formula, symmetry, case, theory, remark, result, lab value
RbWO3, Pm-3m, -, optB86b-vdW, -, density of states within about 0.2 eV of the Fermi energy 0.214 states/eV per atom, -
Sn4SiGe5, Imm2, +1.5% biaxial strain in the (001) plane, r2SCAN, -, density of states within about 0.2 eV of the Fermi energy 0.053 states/eV per atom; strain energy per atom 3.748 meV atom⁻¹; average in-plane stress (tensile positive) 1.435 GPa, -
Cr3MnGaIn, P4mm, -, r2SCAN, -, density of states within about 0.2 eV of the Fermi energy 0.741 states/eV per atom, -
InH2F, P4/mmm, -0.75% uniaxial strain along [001], optB86b-vdW, -, density of states within about 0.2 eV of the Fermi energy 0.066 states/eV per atom, -
hcp scandium, P63/mmc, -, vdW-DF2, -, density of states within about 0.2 eV of the Fermi energy 2.087 states/eV per atom, -
Zn6PAs3, R-3m, -, r2SCAN, doubtful, density of states within about 0.2 eV of the Fermi energy 0.120 states/eV per atom, -
bcc Fe, Im-3m, -, PBE, -, density of states within about 0.2 eV of the Fermi energy 0.966 states/eV per atom; mean Fermi speed 3.999 10⁵ m/s; spin polarisation of the electronic states near the Fermi level 46.27 %; modulus of rigidity (Hill average) 84.32 GPa; VRH-averaged elastic modulus E 221.4 GPa; single-crystal elastic constant C11 287.2 GPa, "shear modulus = 82 GPa (α bcc), Young's modulus = 211.4 GPa (293 K, soft), C11 = 230 GPa (α, single crystal, 298 K)"
cubic perovskite lanthanum titanium trioxide, -, at 4 GPa, PBEsol, -, density of states within about 0.2 eV of the Fermi energy 0.378 states/eV per atom, -
PbGeCS, P3m1, -1% biaxial strain in the (0001) plane, r2SCAN+D3(BJ), doubtful, density of states within about 0.2 eV of the Fermi energy 0.065 states/eV per atom, -
Sn2C3, R-3m, -, rVV10, -, density of states within about 0.2 eV of the Fermi energy 0.248 states/eV per atom, -
ZrNbMo2N4, P2/m, -1.5% biaxial strain in the (001) plane, rev-vdW-DF2, -, density of states within about 0.2 eV of the Fermi energy 0.305 states/eV per atom, -
B2 MgLa, -, -, r2SCAN, -, density of states within about 0.2 eV of the Fermi energy 1.010 states/eV per atom; mean Fermi speed 3.498 10⁵ m/s, -
GdAgGe, P-62m, "+1.6% biaxial strain in the (0001) plane, other dimensions held", PBEsol, -, density of states within about 0.2 eV of the Fermi energy 0.159 states/eV per atom; spin polarisation of the electronic states near the Fermi level -4.06 %; largest on-site spin moment 6.807 μB; strain energy per atom 5.833 meV atom⁻¹; average in-plane stress (tensile positive) 2.950 GPa, -
ReSSe, P63mc, at 4 GPa, LDA, -, density of states within about 0.2 eV of the Fermi energy 0.705 states/eV per atom, -
molybdenum mononitride (MoN), I4/mmm, -, rSCAN, -, density of states within about 0.2 eV of the Fermi energy 0.447 states/eV per atom; mean Fermi speed 4.903 10⁵ m/s, -
InGaNSb, Pmm2, -, r2SCAN+rVV10, -, density of states within about 0.2 eV of the Fermi energy 0.276 states/eV per atom; mean Fermi speed 7.751 10⁵ m/s, -